Relaxed structures from a DFT study of these cases:
- an O vacancy with added 2 H near the interface of Al-doped HfO2/SiO2 on Si(001)
- an O vacancy near the interface of Al-doped HfO2/SiO2 on Si(001)

They can include metastable forms and reference structures, such as a clean host or a free molecule. Learned potentials proposed many of the starting structures, and made any amorphous part.

A periodic cell (Al4H6Hf30O129Si122), relaxed in r2SCAN:
291
Lattice="10.8885 0 0 0 10.8885 0 1.0586 -0.7859 38.2747" pbc="T T T"
O 2.977 2.796 0.126
Si 9.4 9.191 0.283
Si 1.956 1.553 0.392
Si 9.955 4.25 0.451
Si 1.223 6.502 0.514
Si 7.254 6.919 0.541
Si 6.461 0.766 0.559
Si 4.102 3.846 0.648
Si 4.814 9.935 0.628
Si 0.226 2.611 1.658
Si 0.105 8.132 1.73
Si 8.32 10.775 1.688
Si 5.642 2.584 1.841
Si 2.875 5.429 1.823
Si 8.413 5.365 1.829
Si 5.688 8.123 1.81
Si 2.995 10.85 1.773
Si 9.719 1.274 3.02
Si 1.554 9.473 3.045
Si 1.539 3.982 3.132
Si 7.022 3.992 3.125
Si 4.275 6.782 3.13
Si 4.262 1.3 3.243
Si 9.716 6.767 3.191
Si 7.057 9.433 3.197
Si 0.199 -0.057 4.422
Si 5.661 -0.08 4.525
Si 8.397 2.64 4.454
Si 2.897 2.675 4.541
Si 0.203 5.371 4.49
Si 5.646 5.384 4.46
Si 2.903 8.136 4.467
Si 8.374 8.091 4.57
Si 7.026 1.308 5.839
Si 4.291 4.043 5.843
Si 9.722 4.016 5.846
Si 1.569 6.746 5.829
Si 9.757 9.482 5.841
Si 1.53 1.293 5.853
Si 6.984 6.727 5.878
Si 4.267 9.466 5.865
Si 2.909 -0.053 7.22
Si 8.384 -0.051 7.186
Si 5.651 2.671 7.189
Si 11.078 2.665 7.216
Si 2.938 5.406 7.189
Si 8.361 5.371 7.224
Si 0.207 8.104 7.191
Si 5.624 8.102 7.224
Si 1.58 4.044 8.542
Si 7.01 9.494 8.545
Si 4.29 1.32 8.567
Si 9.717 1.297 8.567
Si 6.992 4.017 8.575
Si 4.266 6.746 8.585
Si 9.73 6.76 8.572
Si 1.542 9.46 8.564
Si 11.064 -0.074 9.921
Si 5.667 -0.035 9.928
Si 8.347 2.641 9.916
Si 2.922 2.687 9.919
Si 5.633 5.386 9.928
Si 11.129 5.407 9.913
Si 2.903 8.117 9.922
Si 8.357 8.144 9.915
Si 1.553 1.29 11.239
Si 9.751 4.003 11.196
Si 4.276 9.483 11.242
Si 7.021 1.308 11.344
Si 4.283 4.032 11.306
Si 1.571 6.779 11.325
Si 6.976 6.793 11.251
Si 9.689 9.498 11.327
Si 8.415 5.415 12.476
Si 2.947 -0.028 12.593
Si 11.048 2.61 12.581
Si 5.583 8.134 12.638
Si 5.652 2.685 12.68
Si 2.962 5.423 12.674
Si 11.071 8.153 12.668
Si 8.346 -0.054 12.767
Si 1.54 4 13.857
Si 7.054 4.149 13.882
Si 9.679 6.751 13.939
Si 4.292 1.301 14.025
Si 1.578 9.531 13.979
Si 9.73 1.325 14.12
Si 4.303 6.759 14.118
Si 6.905 9.467 14.076
Si 10.863 5.131 15.145
Si 2.736 2.551 15.234
Si 6.25 5.912 15.21
Si 7.89 7.651 15.155
Si 8.566 3.047 15.259
Si 0.587 0.271 15.361
Si 3.041 8.33 15.36
Si 5.271 10.555 15.441
O 9.743 4.09 15.726
O 1.64 1.448 15.772
O 4.157 9.421 15.844
H 3.344 3.229 16.406
O 0.796 5.673 16.431
O 7.748 2.679 16.626
H 8.245 7.963 16.559
O 2.282 7.801 16.713
O 6.228 5.418 16.781
O 11.172 10.488 16.824
O 5.703 0.283 16.877
Si 1.158 6.877 17.421
O 9.628 1.425 17.807
O 10.702 7.688 17.779
Si 8.242 2.19 18.085
O 4.054 5.376 18.14
Si 10.507 0.141 18.187
Si 5.632 5.679 18.247
Si 5.992 0.152 18.472
O 5.782 7.195 18.748
O 7.126 1.271 18.761
O 1.681 6.24 18.804
O 6.625 9.593 18.779
O 9.581 9.842 18.762
O 8.33 7.605 18.998
Si 9.799 8.254 18.984
O 8.523 3.378 19.145
Si 2.969 5.442 19.326
O 4.744 0.439 19.445
O 0.635 0.569 19.391
O 6.308 4.717 19.352
Si 6.864 8.158 19.448
O 2.633 3.899 19.747
Si 7.566 4.156 20.185
O 10.507 8.038 20.42
O 3.54 6.182 20.653
O 8.502 5.351 20.789
Si 11.049 0.799 20.928
O 9.399 0.961 20.915
O 6.762 8.148 21.061
Si 3.14 3.458 21.224
O 6.741 0.164 21.339
Hf 4.736 0.604 21.43
O 6.975 3.256 21.411
O 3.17 1.89 21.508
H 0.662 2.051 21.495
H 4.517 3.95 21.463
Si 8.209 0.432 21.843
O 11.448 10.415 21.855
Si 9.126 5.662 22.235
Hf 10.857 8.589 22.242
O 3.853 10.009 22.245
O 2.228 4.332 22.279
O 1.877 7.922 22.269
O 10.679 5.365 22.485
Hf 3.002 6.371 22.524
Al 7.606 8.437 22.512
O 8.784 9.851 22.506
O 8.991 7.281 22.662
O 8.048 1.314 23.225
O 5.218 1.574 23.329
O 8.173 4.801 23.268
Hf 6.777 2.962 23.366
Al 0.897 4.415 23.549
O 4.213 7.533 23.568
Hf 2.877 9.311 23.739
O 6.944 8.87 24.094
O 5.131 3.829 24.342
O 1.89 5.765 24.296
O 0.753 8.803 24.281
O 10.26 0.585 24.642
O 1.985 3.132 24.599
O 10.397 3.759 24.582
Hf 8.496 -0.299 24.671
O 2.694 0.327 24.675
Hf 3.823 2.145 24.778
Hf 8.751 5.021 25.238
O 6.922 6.118 25.297
Hf 5.57 7.839 25.273
Hf 11.19 2.071 25.441
O 7.521 3.349 25.358
O 3.961 9.184 25.491
O 10.181 6.272 25.767
O 7.543 0.785 25.889
O 4.304 6.218 25.98
Hf 10.986 8.132 26.049
O 9.261 9.278 26.026
Hf 2.471 5.202 26.108
Hf 5.703 4.677 26.153
O 4.449 1.235 26.477
O 3.836 3.706 26.611
Hf 2.982 -0.264 26.742
O 1.619 1.445 26.831
O 1.506 6.759 27.038
O 0.948 4.231 27.128
O 6.336 8.458 27.056
O 1.421 9.289 27.147
Hf 8.054 2.196 27.187
O 10.07 2.179 27.178
O 8.667 4.59 27.342
O 6.242 3.194 27.587
O 6.113 5.805 27.92
O 9.93 7.62 27.866
Hf 10.395 5.616 27.997
Hf 8.651 9.219 28.026
O 3.833 9.045 28.238
O 7.918 0.314 28.344
Hf 4.418 2.34 28.335
Hf 0.981 2.565 28.492
O 3.061 0.732 28.63
Hf 2.034 7.939 28.682
Hf 5.611 7.635 28.754
O 3.605 6.565 29.027
O 2.767 3.364 29.107
O 10.174 9.944 29.056
Hf 7.094 4.658 29.209
O 7.955 2.774 29.427
O 7.614 8.212 29.381
O 5.403 0.887 29.501
O 10.827 4.05 29.468
O 11.63 6.56 29.611
O 5.211 3.832 29.837
O 8.901 5.713 29.78
Hf 3.847 -0.596 29.943
Hf 7.393 1.024 30.091
O 1.861 9.436 30.14
Hf 3.6 4.979 30.238
O 11.703 1.484 30.282
O 6.438 6.268 30.462
O 5.039 8.646 30.499
Hf 10.927 -0.449 30.741
Al 8.069 7.051 30.766
Hf 10.917 5.317 31.042
O 8.907 0.164 31.145
O 1.961 4.82 31.451
O 3.804 -0.093 31.828
O 6.549 0.276 31.842
O 4.032 6.121 31.821
Al 1.203 2.173 31.9
O 9.458 6.59 32.045
O 7.473 8.226 32.023
O 10.088 9.141 32.227
Hf 5.418 7.608 32.285
O 10.866 3.444 32.356
O 0.921 7.04 32.529
O 11.451 0.637 32.627
O 2.744 2.455 32.631
Si 5.14 -0.01 32.693
Hf 7.97 10.001 32.761
Si 10.369 7.678 32.902
O 7.265 3.438 33.131
O 6.271 6.044 33.221
Hf 2.543 6.005 33.254
O 5.653 9.458 33.277
O 3.505 7.989 33.356
O 5.109 1.38 33.493
O 4.67 3.92 33.516
O 9.146 1.407 33.595
Si 3.928 2.478 33.711
Si 6.175 4.546 33.744
Si 10.674 0.923 34.03
Si 10.942 3.704 34.026
Si 8.281 2.714 34.199
O 1.054 4.904 34.214
O 10.096 7.96 34.496
O 11.399 2.239 34.642
O 9.406 3.844 34.556
O 7.606 -0.475 34.685
O 3.465 -0.444 34.665
Si 3.196 8.852 34.71
O 10.648 -0.367 34.976
O 3.475 5.851 35.001
O 1.615 8.616 34.98
O 3.493 2.113 35.243
O 6.589 4.566 35.291
O 7.474 2.05 35.418
Si 11.004 8.989 35.43
Si 7.064 0.523 35.843
Si 3.865 0.635 35.846
O 4.038 8.217 35.93
O 5.455 0.463 36.149
Si 3.904 6.64 36.324
Si 6.367 4.946 36.821
O 5.307 6.153 36.95
O 10.852 8.889 37.023
O 2.891 0.245 37.097
O 7.84 0.236 37.234
H 10.355 2.916 37.51
O 7.756 5.417 37.463
O 2.796 6.523 37.479
H 5.603 8.839 37.483
O 5.84 3.627 37.563
O 1.241 4.576 38.236
O 9.371 7.236 38.248

A periodic cell (Al4H6Hf30O129Si122), relaxed in r2SCAN:
291
Lattice="10.8885 0 0 0 10.8885 0 1.0586 -0.7859 38.2747" pbc="T T T"
O 2.999 2.799 0.13
Si 9.41 9.198 0.28
Si 1.972 1.562 0.401
Si 9.977 4.251 0.462
Si 1.24 6.509 0.524
Si 7.263 6.921 0.535
Si 6.469 0.77 0.554
Si 4.826 9.935 0.633
Si 4.12 3.853 0.654
Si 0.25 2.618 1.674
Si 0.122 8.143 1.733
Si 8.336 10.785 1.685
Si 3.014 -0.031 1.781
Si 5.663 2.59 1.845
Si 2.897 5.437 1.831
Si 8.429 5.37 1.829
Si 5.71 8.128 1.818
Si 9.743 1.275 3.027
Si 1.567 3.989 3.145
Si 7.048 3.994 3.131
Si 4.301 6.785 3.139
Si 1.578 9.477 3.053
Si 9.738 6.772 3.193
Si 7.083 9.44 3.2
Si 4.288 1.304 3.25
Si 0.228 -0.052 4.433
Si 5.691 -0.073 4.533
Si 8.428 2.645 4.464
Si 0.232 5.381 4.499
Si 5.678 5.389 4.469
Si 2.933 8.142 4.476
Si 2.929 2.682 4.553
Si 8.404 8.1 4.576
Si 1.604 6.752 5.841
Si 1.565 1.298 5.864
Si 7.061 1.311 5.851
Si 4.328 4.047 5.856
Si 9.757 4.021 5.857
Si 7.02 6.733 5.888
Si 4.302 9.47 5.875
Si 9.79 9.485 5.854
Si 2.948 -0.047 7.231
Si 8.422 -0.044 7.202
Si 0.23 2.673 7.23
Si 5.692 2.679 7.203
Si 2.981 5.415 7.203
Si 8.402 5.38 7.235
Si 0.246 8.11 7.205
Si 5.664 8.109 7.237
Si 4.334 1.326 8.579
Si 9.76 1.302 8.583
Si 7.04 4.022 8.59
Si 1.626 4.053 8.556
Si 4.316 6.75 8.602
Si 9.775 6.764 8.589
Si 1.585 9.465 8.579
Si 7.052 9.497 8.562
Si 11.111 -0.066 9.939
Si 5.714 -0.025 9.944
Si 2.972 2.696 9.932
Si 8.4 2.653 9.935
Si 0.289 5.412 9.933
Si 5.692 5.393 9.949
Si 2.948 8.121 9.935
Si 8.407 8.152 9.933
Si 9.812 4.004 11.226
Si 1.599 1.306 11.254
Si 4.34 4.035 11.32
Si 1.62 6.786 11.345
Si 7.047 6.791 11.279
Si 4.317 9.492 11.252
Si 9.741 9.503 11.349
Si 7.076 1.317 11.36
Si 8.503 5.424 12.521
Si 2.987 -0.013 12.602
Si 11.107 2.613 12.623
Si 5.638 8.144 12.632
Si 5.714 2.694 12.7
Si 3.014 5.419 12.684
Si 11.127 8.162 12.697
Si 8.41 -0.035 12.786
Si 1.612 3.997 13.898
Si 7.134 4.145 13.907
Si 4.343 1.301 14.028
Si 9.782 6.75 14.007
Si 1.615 9.564 14.001
Si 4.358 6.766 14.103
Si 6.965 9.475 14.064
Si 9.796 1.324 14.174
Si 10.98 5.126 15.241
Si 6.321 5.941 15.172
Si 7.959 7.674 15.15
Si 2.803 2.535 15.27
Si 8.65 3.058 15.31
Si 3.088 8.34 15.324
Si 5.324 10.545 15.42
Si 0.636 0.268 15.462
O 1.705 1.444 15.834
O 9.83 4.096 15.784
O 4.214 9.41 15.827
H 3.43 3.215 16.431
O 0.948 5.584 16.553
H 8.258 7.996 16.565
O 7.852 2.677 16.679
O 6.316 5.471 16.746
O 2.281 7.833 16.651
O 5.747 0.27 16.856
O 11.228 10.508 16.945
Si 1.256 6.883 17.456
O 10.716 7.574 17.759
O 9.549 1.258 17.98
O 4.141 5.372 18.097
Si 8.231 2.156 18.16
Si 5.698 5.759 18.191
Si 10.539 0.053 18.341
Si 5.959 0.164 18.464
O 5.762 7.298 18.659
O 6.979 1.381 18.775
O 6.729 9.673 18.797
O 1.918 6.48 18.874
O 9.737 9.678 18.942
O 8.303 7.562 18.992
Si 9.834 8.065 19.019
O 8.535 3.33 19.23
O 6.414 4.848 19.3
Si 3.102 5.477 19.318
O 4.644 0.348 19.372
Si 6.864 8.201 19.42
O 2.514 3.994 19.539
O 0.62 0.504 19.587
Si 7.564 4.189 20.188
O 10.521 7.569 20.39
H 0.665 2.916 20.719
O 3.807 5.952 20.706
O 8.563 5.323 20.81
Si 2.074 3.264 20.902
O 9.351 0.927 21.005
O 6.69 8.178 21.028
Si 10.931 0.437 21.119
O 6.572 0.412 21.278
Hf 4.554 0.714 21.33
O 3.098 2.093 21.294
O 6.823 3.392 21.402
O 11.121 9.864 21.778
Si 8.037 0.529 21.851
H 0.732 1.311 22.062
O 2.045 4.377 22.146
O 2.066 7.646 22.226
Hf 10.984 7.986 22.224
O 3.704 10.098 22.201
Si 9.035 5.708 22.281
Al 7.485 8.482 22.508
O 8.457 9.968 22.535
O 10.63 5.627 22.636
Hf 3.241 6.154 22.563
O 8.857 7.32 22.658
O 7.932 1.429 23.232
O 5.055 1.659 23.275
Hf 6.648 3.03 23.34
O 8.116 4.812 23.28
Al 0.865 4.441 23.565
O 4.316 7.507 23.58
Hf 2.909 9.197 23.706
O 6.876 8.847 24.133
O 0.858 8.603 24.249
O 5.003 3.95 24.278
O 2.002 5.65 24.315
O 1.871 3.001 24.415
O 10.338 3.773 24.539
Hf 8.439 -0.288 24.614
O 10.218 0.557 24.562
O 2.673 0.26 24.656
Hf 3.709 2.134 24.738
O 7.392 3.388 25.347
Hf 8.712 5.026 25.258
O 6.897 6.123 25.325
Hf 5.575 7.845 25.325
Hf 11.124 2.05 25.369
O 3.95 9.159 25.496
O 10.155 6.289 25.714
O 7.495 0.798 25.858
O 4.287 6.257 26.046
Hf 10.933 8.162 26.03
O 9.223 9.299 25.978
Hf 5.664 4.665 26.142
Hf 2.475 5.279 26.188
O 4.393 1.244 26.451
O 3.775 3.711 26.576
Hf 2.946 -0.275 26.697
O 1.581 1.469 26.759
O 10.016 2.177 27.128
O 0.915 4.245 27.092
O 1.419 6.788 27.059
O 6.379 8.492 27.112
O 1.374 9.303 27.139
Hf 7.997 2.182 27.165
O 8.642 4.586 27.323
O 6.188 3.192 27.585
O 9.817 7.603 27.816
O 6.08 5.8 27.919
Hf 10.363 5.63 27.982
Hf 8.543 9.195 27.98
O 3.8 9.032 28.233
O 7.858 0.315 28.321
Hf 4.36 2.329 28.307
Hf 0.931 2.568 28.439
O 2.998 0.729 28.596
Hf 1.989 7.96 28.69
Hf 5.582 7.627 28.777
O 3.54 6.547 29.013
O 10.09 9.914 29.031
O 2.72 3.366 29.075
Hf 7.04 4.646 29.215
O 7.912 2.768 29.413
O 10.797 4.064 29.435
O 7.574 8.214 29.41
O 5.345 0.884 29.48
O 11.555 6.591 29.602
O 5.165 3.822 29.838
O 8.848 5.698 29.787
Hf 3.801 -0.587 29.921
Hf 7.341 1.021 30.071
O 1.811 9.451 30.123
O 11.644 1.489 30.239
Hf 3.555 4.969 30.234
O 6.385 6.269 30.459
O 4.983 8.64 30.5
Hf 10.855 -0.445 30.698
Al 8.027 7.045 30.774
Hf 10.865 5.32 31.024
O 8.854 0.172 31.126
O 1.909 4.83 31.428
O 3.755 -0.095 31.809
O 6.499 0.269 31.82
O 3.987 6.116 31.815
Al 1.16 2.169 31.863
O 9.418 6.591 32.043
O 7.425 8.216 32.035
O 10.034 9.146 32.209
O 10.824 3.442 32.328
Hf 5.372 7.605 32.287
O 11.77 7.053 32.515
O 11.409 0.637 32.592
O 2.7 2.461 32.608
Si 5.091 -0.012 32.675
Hf 7.923 10 32.749
Si 10.33 7.688 32.89
O 7.225 3.431 33.117
Hf 2.497 6.013 33.246
O 6.227 6.037 33.217
O 3.469 7.991 33.348
O 5.607 9.462 33.271
O 5.061 1.379 33.472
O 4.631 3.917 33.517
O 9.11 1.399 33.576
Si 3.881 2.477 33.695
Si 6.139 4.538 33.74
Si 10.643 0.918 34.001
Si 10.905 3.699 33.999
Si 8.247 2.707 34.181
O 1.015 4.901 34.191
O 9.372 3.838 34.533
O 10.067 7.967 34.486
O 11.367 2.236 34.612
O 7.576 -0.482 34.674
O 3.424 -0.442 34.664
Si 3.167 8.852 34.706
O 10.631 -0.366 34.955
O 3.434 5.859 34.993
O 1.589 8.604 34.978
O 3.454 2.11 35.23
O 6.576 4.558 35.282
O 7.446 2.043 35.404
Si 10.979 8.992 35.42
Si 7.039 0.518 35.833
Si 3.838 0.638 35.84
O 4.024 8.22 35.918
O 5.429 0.463 36.133
Si 3.89 6.642 36.311
Si 6.367 4.954 36.811
O 5.3 6.155 36.922
O 10.834 8.901 37.014
O 2.883 0.257 37.107
O 7.82 0.236 37.223
O 7.754 5.44 37.45
H 10.384 2.912 37.52
O 2.802 6.529 37.484
H 5.609 8.835 37.49
O 5.855 3.639 37.569
O 1.263 4.578 38.248
O 9.389 7.234 38.252

A periodic cell (Al4H6Hf30O129Si122), relaxed in r2SCAN:
291
Lattice="10.8885 0 0 0 10.8885 0 1.0586 -0.7859 38.2747" pbc="T T T"
O 2.978 2.795 0.127
Si 9.4 9.191 0.283
Si 1.956 1.553 0.394
Si 9.955 4.248 0.451
Si 1.222 6.501 0.514
Si 7.254 6.918 0.541
Si 6.461 0.765 0.559
Si 4.103 3.845 0.649
Si 4.814 9.934 0.628
Si 0.226 2.609 1.659
Si 0.105 8.131 1.731
Si 8.32 10.774 1.688
Si 5.643 2.583 1.841
Si 2.875 5.428 1.824
Si 8.413 5.364 1.829
Si 5.689 8.122 1.811
Si 2.995 10.849 1.773
Si 9.72 1.273 3.02
Si 1.555 9.471 3.045
Si 1.54 3.981 3.132
Si 7.023 3.991 3.125
Si 4.276 6.781 3.13
Si 4.263 1.298 3.243
Si 9.717 6.766 3.191
Si 7.058 9.431 3.197
Si 0.2 -0.058 4.422
Si 5.662 -0.082 4.525
Si 8.398 2.638 4.454
Si 2.898 2.673 4.541
Si 0.204 5.37 4.491
Si 5.647 5.383 4.46
Si 2.904 8.134 4.467
Si 8.375 8.09 4.57
Si 7.027 1.306 5.84
Si 4.292 4.041 5.843
Si 9.723 4.015 5.847
Si 1.57 6.745 5.829
Si 9.758 9.48 5.842
Si 1.532 1.291 5.853
Si 6.986 6.725 5.878
Si 4.268 9.464 5.865
Si 2.91 -0.055 7.22
Si 8.386 -0.052 7.187
Si 5.652 2.67 7.189
Si 11.079 2.663 7.216
Si 2.94 5.404 7.19
Si 8.363 5.369 7.224
Si 0.209 8.102 7.192
Si 5.625 8.1 7.225
Si 1.582 4.042 8.542
Si 7.012 9.492 8.545
Si 4.292 1.318 8.567
Si 9.719 1.295 8.568
Si 6.993 4.015 8.576
Si 4.268 6.744 8.585
Si 9.732 6.758 8.572
Si 1.544 9.458 8.565
Si 11.066 -0.076 9.922
Si 5.669 -0.037 9.928
Si 8.349 2.639 9.916
Si 2.924 2.685 9.919
Si 5.635 5.384 9.928
Si 11.131 5.405 9.913
Si 2.905 8.115 9.922
Si 8.359 8.143 9.915
Si 1.555 1.289 11.24
Si 9.753 4.001 11.196
Si 4.277 9.481 11.242
Si 7.022 1.306 11.344
Si 4.285 4.03 11.306
Si 1.572 6.778 11.325
Si 6.978 6.791 11.251
Si 9.691 9.497 11.327
Si 8.417 5.413 12.476
Si 2.949 -0.03 12.593
Si 11.05 2.608 12.581
Si 5.584 8.133 12.637
Si 5.654 2.683 12.68
Si 2.963 5.421 12.674
Si 11.073 8.152 12.668
Si 8.347 -0.055 12.766
Si 1.541 3.999 13.857
Si 7.055 4.149 13.882
Si 9.681 6.75 13.939
Si 4.293 1.299 14.025
Si 1.579 9.53 13.979
Si 9.731 1.324 14.12
Si 4.305 6.757 14.118
Si 6.907 9.466 14.076
Si 10.864 5.129 15.146
Si 2.737 2.549 15.234
Si 6.251 5.912 15.21
Si 7.892 7.649 15.155
Si 8.566 3.046 15.259
Si 0.587 0.271 15.361
Si 3.042 8.328 15.359
Si 5.272 10.554 15.441
O 9.744 4.088 15.727
O 1.641 1.448 15.772
O 4.157 9.42 15.843
H 3.345 3.229 16.406
O 0.798 5.67 16.432
O 7.745 2.682 16.625
H 8.247 7.961 16.559
O 2.281 7.801 16.712
O 6.227 5.42 16.781
O 11.169 10.489 16.824
O 5.705 0.28 16.877
Si 1.159 6.877 17.421
O 9.619 1.42 17.806
O 10.702 7.686 17.778
Si 8.237 2.192 18.085
O 4.055 5.377 18.142
Si 10.504 0.142 18.188
Si 5.633 5.684 18.247
Si 5.99 0.153 18.473
O 5.782 7.202 18.744
O 7.115 1.281 18.762
O 1.683 6.242 18.804
O 6.633 9.599 18.782
O 9.584 9.841 18.765
O 8.33 7.604 18.998
Si 9.801 8.252 18.985
O 8.523 3.38 19.143
Si 2.97 5.444 19.328
O 4.74 0.433 19.445
O 0.633 0.576 19.388
O 6.311 4.725 19.354
Si 6.866 8.161 19.448
O 2.632 3.901 19.747
Si 7.568 4.159 20.185
O 10.509 8.034 20.421
O 3.541 6.183 20.654
O 8.507 5.353 20.788
Si 11.046 0.803 20.926
O 9.397 0.964 20.913
O 6.762 8.148 21.061
Si 3.141 3.458 21.224
O 6.739 0.167 21.339
Hf 4.734 0.604 21.43
O 6.977 3.26 21.411
O 3.168 1.89 21.506
H 0.659 2.054 21.495
H 4.519 3.948 21.461
Si 8.207 0.434 21.843
O 11.446 10.417 21.85
Si 9.128 5.665 22.236
Hf 10.858 8.591 22.241
O 3.852 10.009 22.246
O 2.23 4.333 22.28
O 1.877 7.924 22.27
O 10.681 5.367 22.486
Hf 3.002 6.373 22.524
Al 7.606 8.439 22.511
O 8.783 9.853 22.505
O 8.992 7.283 22.662
O 8.047 1.316 23.224
O 5.216 1.577 23.328
O 8.174 4.803 23.267
Hf 6.776 2.964 23.365
Al 0.898 4.416 23.55
O 4.214 7.534 23.569
Hf 2.877 9.312 23.74
O 6.944 8.871 24.093
O 5.13 3.831 24.342
O 1.891 5.767 24.297
O 0.752 8.805 24.281
O 10.259 0.587 24.642
O 1.984 3.133 24.599
O 10.396 3.761 24.582
Hf 8.495 -0.297 24.67
O 2.693 0.329 24.675
Hf 3.822 2.147 24.777
Hf 8.751 5.022 25.237
O 6.921 6.119 25.297
Hf 5.57 7.841 25.273
Hf 11.189 2.073 25.441
O 7.52 3.351 25.358
O 3.961 9.186 25.492
O 10.18 6.274 25.767
O 7.542 0.786 25.888
O 4.303 6.22 25.981
Hf 10.985 8.134 26.048
O 9.26 9.279 26.025
Hf 2.471 5.204 26.108
Hf 5.702 4.679 26.153
O 4.449 1.237 26.477
O 3.835 3.708 26.611
Hf 2.981 -0.263 26.742
O 1.618 1.447 26.831
O 1.505 6.761 27.038
O 0.947 4.232 27.127
O 6.338 8.461 27.057
O 1.42 9.291 27.147
Hf 8.053 2.197 27.187
O 10.068 2.181 27.178
O 8.666 4.591 27.342
O 6.241 3.196 27.587
O 6.112 5.807 27.92
O 9.928 7.622 27.866
Hf 10.394 5.617 27.996
Hf 8.648 9.22 28.025
O 3.833 9.046 28.238
O 7.916 0.316 28.344
Hf 4.416 2.342 28.335
Hf 0.98 2.566 28.492
O 3.06 0.734 28.63
Hf 2.033 7.941 28.682
Hf 5.611 7.636 28.754
O 3.604 6.567 29.027
O 2.765 3.366 29.107
O 10.171 9.945 29.055
Hf 7.092 4.659 29.21
O 7.953 2.775 29.427
O 7.613 8.214 29.382
O 5.402 0.889 29.501
O 10.826 4.052 29.468
O 11.629 6.562 29.61
O 5.209 3.834 29.837
O 8.9 5.715 29.781
Hf 3.845 -0.594 29.943
Hf 7.391 1.026 30.091
O 1.859 9.438 30.14
Hf 3.599 4.981 30.238
O 11.701 1.485 30.282
O 6.437 6.269 30.462
O 5.038 8.647 30.499
Hf 10.925 -0.448 30.74
Al 8.068 7.053 30.766
Hf 10.916 5.319 31.042
O 8.905 0.166 31.145
O 1.959 4.821 31.451
O 3.802 -0.092 31.828
O 6.547 0.277 31.842
O 4.031 6.122 31.821
Al 1.201 2.174 31.9
O 9.457 6.591 32.045
O 7.472 8.227 32.024
O 10.086 9.142 32.227
Hf 5.417 7.609 32.285
O 10.864 3.445 32.355
O 0.919 7.042 32.529
O 11.449 0.639 32.627
O 2.742 2.456 32.632
Si 5.138 -0.009 32.693
Hf 7.968 10.002 32.761
Si 10.368 7.68 32.901
O 7.263 3.439 33.131
O 6.269 6.045 33.221
Hf 2.541 6.007 33.254
O 5.651 9.459 33.277
O 3.503 7.99 33.357
O 5.107 1.381 33.494
O 4.668 3.921 33.516
O 9.144 1.408 33.595
Si 3.925 2.479 33.711
Si 6.173 4.547 33.745
Si 10.673 0.924 34.03
Si 10.94 3.705 34.026
Si 8.279 2.715 34.199
O 1.053 4.905 34.213
O 10.095 7.961 34.495
O 11.398 2.24 34.642
O 9.404 3.845 34.556
O 7.604 -0.474 34.684
O 3.463 -0.443 34.666
Si 3.194 8.853 34.711
O 10.647 -0.366 34.976
O 3.474 5.851 35.001
O 1.613 8.616 34.981
O 3.491 2.114 35.244
O 6.587 4.567 35.292
O 7.472 2.051 35.419
Si 11.002 8.99 35.43
Si 7.063 0.524 35.843
Si 3.864 0.636 35.847
O 4.037 8.217 35.931
O 5.454 0.464 36.149
Si 3.902 6.64 36.325
Si 6.365 4.946 36.822
O 5.305 6.153 36.951
O 10.849 8.89 37.023
O 2.89 0.246 37.098
O 7.839 0.236 37.234
H 10.355 2.915 37.51
O 7.755 5.418 37.463
O 2.794 6.523 37.479
H 5.603 8.838 37.483
O 5.839 3.627 37.563
O 1.241 4.575 38.236
O 9.37 7.236 38.248
